DFT results

Crystal	Case	Functional	Remark	Result
Si(CH3)3(OC(CH3)(CHC(CH3)(O))) adsorbed on Ru(0001)	-	rev-vdW-DF2	-	ΔZPE of adsorption -0.04 eV; net atoms-in-molecules (AIM) charge of the adsorbate -0.68 e; adsorption-induced work function change at a coverage of one adsorbate per 1.59 nm² -1.06 eV; highest harmonic vibrational frequency of the adsorbate 3033 cm-1
CH3Cl adsorbed on the Al-terminated θ-CuAl2(001) surface	-	rev-vdW-DF2	-	ΔZPE of adsorption 0.02 eV; net atoms-in-molecules (AIM) charge of the adsorbate -0.07 e; adsorption-induced work function change at a coverage of one adsorbate per 1.46 nm² -0.45 eV; highest harmonic vibrational frequency of the adsorbate 3092 cm-1
TiI4 adsorbed on Si-terminated C54-TiSi2(111)	-	rev-vdW-DF2	some starts fell apart, so it may be short-lived	ΔZPE of adsorption 0 eV; net atoms-in-molecules (AIM) charge of the adsorbate -0.37 e; adsorption-induced work function change at a coverage of one adsorbate per 1.36 nm² 0.27 eV; highest harmonic vibrational frequency of the adsorbate 248 cm-1
C2H2 adsorbed on tetragonal MoSi2(110) with mixed Mo/Si termination	-	rev-vdW-DF2	-	ΔZPE of adsorption 0.11 eV; net atoms-in-molecules (AIM) charge of the adsorbate -1.67 e; adsorption-induced work function change at a coverage of one adsorbate per 1.25 nm² -0.12 eV; highest harmonic vibrational frequency of the adsorbate 3029 cm-1
CH4 adsorbed on the Al-terminated (110) surface of γ-TiAl	-	rev-vdW-DF2	-	ΔZPE of adsorption 0.02 eV; net atoms-in-molecules (AIM) charge of the adsorbate -0.03 e; adsorption-induced work function change at a coverage of one adsorbate per 1.37 nm² -0.02 eV; highest harmonic vibrational frequency of the adsorbate 3054 cm-1
adsorbed HCHO on Ir(111)	-	rev-vdW-DF2	some starts fell apart, so it may be short-lived	ΔZPE of adsorption 0.1 eV; net atoms-in-molecules (AIM) charge of the adsorbate -0.45 e; adsorption-induced work function change at a coverage of one adsorbate per 1.03 nm² -0.28 eV; highest harmonic vibrational frequency of the adsorbate 3008 cm-1
SiBrI3 on the Si-terminated (10-12) surface of TaSi2	-	rev-vdW-DF2	some starts fell apart, so it may be short-lived	ΔZPE of adsorption 0.01 eV; net atoms-in-molecules (AIM) charge of the adsorbate -0.07 e; adsorption-induced work function change at a coverage of one adsorbate per 1.53 nm² -0.36 eV; highest harmonic vibrational frequency of the adsorbate 431 cm-1
Ru(CO)4 adsorbed on Ru/Si-terminated CsCl-type RuSi(110)	-	rev-vdW-DF2	-	ΔZPE of adsorption 0.01 eV; net atoms-in-molecules (AIM) charge of the adsorbate -0.43 e; adsorption-induced work function change at a coverage of one adsorbate per 0.97 nm² 0.58 eV; highest harmonic vibrational frequency of the adsorbate 2034 cm-1
Al(N(CH3)2)2(acac) adsorbed on Al/Ir-terminated IrAl(110)	acac: acetylacetonate	rev-vdW-DF2	-	ΔZPE of adsorption 0.05 eV; net atoms-in-molecules (AIM) charge of the adsorbate -1.07 e; adsorption-induced work function change at a coverage of one adsorbate per 1.79 nm² -0.85 eV; highest harmonic vibrational frequency of the adsorbate 3027 cm-1
adsorbed BH2OH on W(110)	-	rev-vdW-DF2	-	ΔZPE of adsorption 0.02 eV; net atoms-in-molecules (AIM) charge of the adsorbate -0.70 e; adsorption-induced work function change at a coverage of one adsorbate per 1.14 nm² -0.38 eV; highest harmonic vibrational frequency of the adsorbate 3586 cm-1
SiBrI3 adsorbed on Si-terminated tetragonal WSi2(112)	-	rev-vdW-DF2	an adsorbate has partly split; some starts fell apart, so it may be short-lived	ΔZPE of adsorption -0.02 eV; net atoms-in-molecules (AIM) charge of the adsorbate -0.75 e; adsorption-induced work function change at a coverage of one adsorbate per 1.24 nm² 0.22 eV; highest harmonic vibrational frequency of the adsorbate 341 cm-1
adsorbed AlH3 on Rh(111)	-	rev-vdW-DF2	-	ΔZPE of adsorption 0.06 eV; net atoms-in-molecules (AIM) charge of the adsorbate 0.91 e; adsorption-induced work function change at a coverage of one adsorbate per 1.01 nm² -0.05 eV; highest harmonic vibrational frequency of the adsorbate 1893 cm-1